gallium nitride, complex of a Sn-on-Ga substitution and F at an interstitial site (Sn(Ga)–F(i)), charge +1, spin 1/2, about C1 symmetry, nucleus: Ga with 4 N at 1.95 to 1.96 Å, 2.68 Å from the atom with the most spin / r2SCAN on HSE06 geometries (remark: the isotropic part lacks core polarization; in a test radical the isotropic part was over 25% off the all-electron value) / ⁶⁹Ga isotropic hyperfine coupling -28.4 MHz / axial hyperfine coupling constant b of ⁶⁹Ga (with A∥ = a + 2b) 0.65 MHz